We ran r²SCAN on Cl substituting for Ni at the Σ5 (210)[001] symmetric tilt grain boundary in CsCl-type NiAl (2.73 solute atoms per nm²) (remark: the solute changed the boundary's structure) and found that its nearest-neighbor Cl-Al distance (shortest) is 2.27 Å, its nearest-neighbor Cl-Ni distance (shortest) is 2.76 Å, its Bader partial charge on the Cl solute is -1.10 e and its increase in normal expansion over the pure, solute-free grain boundary is 0.38 Å.